Computed values

We ran DFT-r2SCAN on BaAu11In (space group C2/m) (remark: −0.28 eV and −0.22 eV on other faces) and found that its H adsorption energy (r2SCAN) is -0.42 eV.